Calculated properties

- monoclinic Hf₃ZrNi₄Ga₂Bi₂ in C2, no. 5: r2SCAN meta-GGA effective mass of electrons 0.56 mₑ
- Zn2Cd3SeTe4 in P1: r2SCAN meta-GGA effective mass of electrons 0.10 mₑ
- monoclinic LaYSc₂O₈ in Cm, no. 8: r2SCAN meta-GGA effective mass of electrons 1.88 mₑ
- rhombohedral MgCdZn₂Te₄ in R3m, no. 160: DFT-LDA effective mass of electrons 0.08 mₑ
- monoclinic CrAlSe₃ in P2₁/m, no. 11, sheet, 1L: HISS (remark: doubtful) effective mass of electrons 0.94 mₑ
- orthorhombic SiGeC₂ in Pmn2₁, no. 31: r2SCAN meta-GGA effective mass of electrons 0.36 mₑ
- β-silicon nitride in P6₃/m, no. 176: TASK effective mass of electrons 0.49 mₑ; vs expt.: Si3N4 (amorphous): electron mass = 0.5 m_e (film, approximate value)
- monoclinic Bi₂Sb₂S₃Te₃ in P2/m, no. 10, sheet, 1L: rVV10 (remark: doubtful: the gap is so narrow that the bands may be inverted) effective mass of electrons 0.14 mₑ